{"compound": "Rh3Pt", "space_group": "P63/mmc", "method": "PBEsol", "volume per atom [Å3/atom]": 13.9}
{"compound": "Li2BaSiSTe2Se", "space_group": "Cm", "method": "PET-OMat-S (machine-learned potential)", "volume per atom [Å3/atom]": 27.9}
{"compound": "BeCdHgTe3", "space_group": "Cm", "method": "PBEsol", "volume per atom [Å3/atom]": 29.6}
{"compound": "Hf3TiCr2Si4", "space_group": "Amm2", "method": "PBEsol", "volume per atom [Å3/atom]": 15.2}
{"compound": "Ti2V2Cu", "space_group": "Fmmm", "method": "PBEsol", "volume per atom [Å3/atom]": 14.0}
{"compound": "Hf3Zr3S2Se10", "space_group": "Cm", "method": "r2SCAN+D3(BJ)", "volume per atom [Å3/atom]": 24.9}
{"compound": "Sc3PdO", "space_group": "I4/mcm", "method": "PBEsol", "volume per atom [Å3/atom]": 15.9}
{"compound": "TiMoCo6", "space_group": "Pmm2", "method": "PBEsol", "volume per atom [Å3/atom]": 11.1}
{"compound": "Ba8Ir4AlGa3", "space_group": "R3m", "method": "PET-OMAD-S (machine-learned potential)", "volume per atom [Å3/atom]": 36.9}
{"compound": "CuAgAl2Te4", "space_group": "I-4", "method": "BEEF-vdW", "volume per atom [Å3/atom]": 30.4}
{"compound": "RuRh2CoAl4", "space_group": "C2/m", "method": "SG4", "volume per atom [Å3/atom]": 12.7}
{"compound": "La2WN4", "space_group": "Fddd", "method": "PBEsol", "volume per atom [Å3/atom]": 16.6}